Computed values

compound, symmetry, system, theory, remark, result, measured
CdZn4S3Te2, "R3m, rhombohedral", biaxially strained by -1.5% in the (11-20) plane, PET-OMAD-S (machine-learned potential), without LO-TO splitting, highest-frequency Γ mode without LO–TO splitting 333 cm⁻¹, -
K2NaLiZn2O4, "Cm, monoclinic", -, MACE-MPA-0 (machine-learned potential), -, Hill shear modulus 22.04 GPa; E_VRH 54.96 GPa; polycrystalline Poisson's ratio ν (Hill average) 0.247; polycrystalline longitudinal sound velocity 4.433 km s⁻¹; transverse acoustic velocity v_T in polycrystalline form 2.569 km s⁻¹; θ_D from the mean sound velocity 343.7 K, -
Cs2HgGeS4, "C2, monoclinic", -, PBEsol, without LO-TO splitting, highest-frequency Γ mode without LO–TO splitting 388 cm⁻¹, -
CsBaN3O6, "R3, rhombohedral", -, r2SCAN, without LO-TO splitting, highest-frequency Γ mode without LO–TO splitting 1369 cm⁻¹, -
Ag2PtF6 (silver platinum fluoride), "R-3, rhombohedral", +0.75% [1-100]/[0001] shear strain, r2SCAN, -, E(ε) − E(0) 0.026 meV atom⁻¹; stress in shear 0.078 GPa, -
Hf2TiS6 (hafnium titanium sulfide), "P-3m1, trigonal", -, r²SCAN+D3(BJ), -, lattice parameter a 3.563 Å; lattice parameter c 17.43 Å; calculated density 5.174 g cm⁻³; mean nearest-neighbor separation 2.502 Å, -
Ir3Ge, I4/mcm, -, HSE06, -, formation energy from the elements -0.22 eV/atom, -
SrSn2Te3 (strontium tin telluride), "P-3m1, trigonal", -, PBEsol, doubtful, static k value 67.3, -
TlZnF3 (thallium zinc fluoride), "Pm-3m, cubic", -, PET-MAD-S 1.6 (machine-learned potential), -, compression modulus 81 GPa, -
Cs2MgI2Br2, "I4/mmm, tetragonal", -, HSE06, doubtful: it includes the strain energy of another functional's geometry, mixing enthalpy with respect to I4/mmm Cs2MgBr4 and I4/mmm Cs2MgI4 -16.20 meV atom⁻¹, -
W4GaGeC2, P-6m2, -, r2SCAN, -, calculated density 14.08 g cm⁻³; mean nearest-neighbor separation 2.271 Å; lattice parameter a 3.118 Å; lattice parameter c 12.64 Å; average nearest-neighbor distance at the 3-coordinate W site 2.126 Å, -
zinc-blende ZnS, F-43m, -1% biaxial strain in the (111) plane, PBEsol, -, computed E_g 2.11 eV, "unstrained ZnS (β, F-43m): band gap = 3.6 eV (0 K)"